First-principles data

crystal	symmetry	case	method	result
Ni3Zn2Sn	P-3m1	strained +3.6% in shear between [11-20] and [0001]	MACE-MPA-0 (machine-learned potential)	elastic strain energy 1.607 meV/atom; τ_shear 1.076 GPa
NiPtAg4Cu10	Pm	+3% [001] uniaxial strain, lateral dimensions fixed	EAM (force field)	elastic strain energy 7.741 meV/atom; applied uniaxial stress (σ > 0 for tension) 5.856 GPa